First-principles data

1. C$_{22}$H$_{14}$N$_{2}$ (space group P2$_{1}$/c, monoclinic): rVV10 lowest optical phonon at the zone centre (negative if imaginary) 38.42 cm⁻¹
2. 3R-NbS$_{2}$ (space group R3m, rhombohedral), under 2 GPa pressure: HSE06+D3(BJ) density of states within about 0.2 eV of the Fermi level 0.649 states/eV per atom, mean Fermi velocity 3.242 10⁵ m/s
3. NbSn$_{2}$S$_{5}$Se (space group P3m1, trigonal): r2SCAN-L (remark: doubtful: it includes the strain energy of another functional's geometry) formation energy -0.66 eV/atom
4. InS (space group Pnnm), +1.5% uniaxial strain along [100]: HSE06 electron effective mass 0.51 m_e [expt.: unstrained InS (orthorhombic, Pnnm): electron mass = 0.4 m_e]
5. Sc$_{6}$PAs$_{5}$ (space group C2/m, monoclinic): BEEF-vdW (remark: doubtful: it includes the strain energy of another functional's geometry) formation energy -1.36 eV/atom
6. C$_{11}$H$_{6}$ClO$_{3}$P (space group P$\bar{1}$, triclinic), under 3 GPa pressure: r2SCAN+rVV10 theoretical band gap 2.43 eV
7. MgC$_{2}$ (space group I4/mmm, tetragonal): PBEsol volume 12.0 Å³/atom
8. TiCr$_{2}$TaC$_{2}$ (space group P6$_{3}$/mmc, hexagonal): HSEsol (remark: doubtful: the cells may be in different spin or electronic states, so their differences needn't come from the stated change) volume 10.9 Å³/atom
9. LaHfBiO$_{6}$ (space group P312, trigonal): HSE12s electron effective mass 0.60 m_e
10. Sn$_{5}$Ge$_{2}$Pb$_{3}$ (space group R3m, rhombohedral): rSCAN (remark: doubtful) density of states within about 0.2 eV of the Fermi level 0.218 states/eV per atom
11. Ba2N6BrF (space group Pm): HSE12s theoretical smallest direct gap 5.326 eV
12. VW$_{3}$S$_{3}$Se$_{5}$ (space group P3m1, trigonal): rev-vdW-DF2 density of states within about 0.4 eV of the Fermi level 0.249 states/eV per atom, spin polarisation near the Fermi level -16.14 %, largest spin moment on one atom 0.640 μB
13. CdCoO$_{2}$ (space group P4/mmm, tetragonal): LDA (VWN) magnetic moment 0.75 μB/atom
14. HfMo2Se8 (space group P-3m1): TPSS (remark: doubtful) electron effective mass 0.79 m_e
15. LaNiO$_{2}$ (space group R$\bar{3}$m, rhombohedral): MACE-MPA-0 (machine-learned potential) lowest optical phonon at the zone centre (negative if imaginary) 109.4 cm⁻¹
16. RuCoAg$_{2}$Al$_{6}$ (space group P3m1, trigonal), fixed RuCoCu$_{2}$Al$_{6}$ cell: SevenNet-0 (machine-learned potential) shear modulus (Hill average) 43.95 GPa, Young's modulus (Hill average) 123.2 GPa, elastic constant C11 265.5 GPa, elastic constant C12 188.6 GPa, elastic constant C13 159.8 GPa, elastic constant C33 340.5 GPa
17. ordered CdSn$_{0.5}$Ge$_{0.5}$PSb (space group C2, monoclinic), fixed Cd$_{2}$SnGeP$_{2}$As$_{2}$ cell: HSE06 theoretical band gap 0.82 eV
18. Y2S3 (space group Fddd): mBEEF theoretical smallest direct gap 2.563 eV [expt.: Y2S3 (monoclinic, P21/m): band gap = 2.58 eV]
19. Hf$_{3}$Rh$_{2}$PdAl$_{3}$ (space group P$\bar{6}$2m, hexagonal), under biaxial strain of -1% in the (0001) plane: r2SCAN (remark: doubtful) energy relative to the unstrained cell 0.950 meV/atom
20. C$_{6}$H$_{2}$F$_{4}$ (space group P2$_{1}$/c, monoclinic): HSE06+D3(BJ) (remark: without LO-TO splitting) highest zone-center phonon 3251 cm-1
21. Hf$_{3}$Se$_{2}$Te$_{4}$ (space group P$\bar{3}$m1, trigonal): optB88-vdW density of states within about 0.2 eV of the Fermi level 0.237 states/eV per atom
22. Ag2InBiI6 (space group R3): HSE06 (remark: doubtful) electron effective mass 0.48 m_e
23. MnTaSe3 (space group P21/m): PBEsol+DMFT theoretical band gap 0.00 eV
24. Li7Cu (space group Cmmm): r2SCAN (remark: doubtful) density of states within about 0.2 eV of the Fermi level 0.348 states/eV per atom